Simulation summary

We ran r2SCAN+rVV10 on the etch step (*Ge)2(*GeF)GeF + F(g) → (*Ge)2GeF2 + *GeF• (F• breaking the Ge-Ge dimer bond) on Ge(100) 2×1 with both atoms of every dimer bearing one F (1.28 nm² cell) (remark: this method missed its lab check on barriers; no saddle was found; semilocal DFT tends to lower or remove radicals' barriers) and found that its transition-state energy relative to the initial state of the path is 0.00 eV.
We ran harmonic transition-state theory on r2SCAN+rVV10//rev-vdW-DF2 on CH3* dissociation to CH2* and H* on Mo/Si-terminated t-MoSi2(110) (remark: the same calculation in rev-vdW-DF2 missed its lab check on barriers) and found that its log10 of the forward rate coefficient in s⁻¹ at 200 °C is 8.1, its log10 of the forward rate coefficient in s⁻¹ at 300 °C is 9.0, its log10 of the forward rate coefficient in s⁻¹ at 400 °C is 9.6 and its base-10 logarithm of the per-site reverse rate constant in s⁻¹ at 300 °C and unit coverages is 6.6.
We ran DD-PBE0 on interstitial H in amorphous In-Zn oxide (In:Zn = 1:2) (mean over samples, Fermi level at the conduction band minimum, against ½H2) (remark: a learned potential made the glass; the activation energy is too high, to judge by measurements) and found that its E_form,min + E_mig (long-range), charge +1 is 0.27 eV.
When a polar Pca2_1 ZrO2(001) slab between the (110) faces of two tungsten electrodes shorted together (10 cation planes thick, bcc W strained to fit the film, abrupt single-domain model, polarization counted from cubic fluorite) is calculated with r2SCAN+rVV10 (remark: not checked against measurements), the lowest eigenvalue of the in-plane strain tensor of the electrode matched to the film (tension positive) is 0.8 % and the maximum principal strain of the electrode matched to the film (tensile positive) is 2.6 %.
When a single adatom of Ti at a step of type A (square microfacet) on Ag(111) is calculated with RPBE (remark: the same calculation in r2SCAN+rVV10 missed its lab check on barriers; the adatom is metastable, as it's lower once it enters or rearranges the surface), the activation energy for adatom hopping on the upper terrace is 0.035 eV, the migration barrier along the step bottom, by hopping is 0.272 eV, the energy barrier for an adatom at the upper step edge to hop down to the lower terrace is 0.560 eV, the ES barrier for descent by hopping, E_saddle(step) − E_saddle(terrace) is 0.592 eV, the exchange barrier for interlayer transport down the step, measured from the upper-edge site is 0.036 eV and the additional step-edge barrier for exchange descent, taken as descent saddle energy minus terrace saddle energy is 0.068 eV.
We ran unimolecular rate theory on r2SCAN-D4//PBE0-D3(BJ) on gaseous Rh(Me-amd)(CO)2 (10 Pa in 100 Pa of N2, Me-amd: N,N'-dimethylacetamidinate) (remark: the same calculation in ωB97M-V missed its lab check on main-group rates) and found that its common logarithm of the upper bound to the total one-step unimolecular thermal decomposition rate in s⁻¹ at 400 °C is -0.4.
When a Ga atom (with a share of the trapped electrons; neighbours O at 1.87, 1.89 and 1.91 Å; nearest metal In at 2.67 Å; 1.78 Å from the defect) at an O vacancy (charge 0; the missing O was bonded to 1 In and 2 Ga; nearest metals In at 1.7 Å, Ga at 1.8 Å, Ga at 2.8 Å, Ga at 3.1 Å and In at 3.3 Å) in amorphous In-Ga oxide (In:Ga = 1:2) is calculated with r2SCAN ΔSCF (remark: not checked against measurements; a learned potential made the glass; includes a lasting rearrangement of the glass), the Ga 2p chemical shift in binding energy, referenced to the average of all Ga sites in the defect-free film is -0.42 eV.
When a free-standing (-111) film of 6 cation layers cut from monoclinic (P21/c) Hf0.5Zr0.5O2 (Hf and Zr in alternate planes, with 2 H2O taken up on each face, doped with 1 Sr for Hf and 1 O vacancy per 44 Å² cell, dopants in the second cation layer at the face with the higher vacuum level before doping) is calculated with LDA on r2SCAN+rVV10 geometries (remark: the same calculation in r2SCAN+rVV10 missed its lab check), the E_seg relative to the middle of the film (negative means favorable) is -0.303 eV per Sr.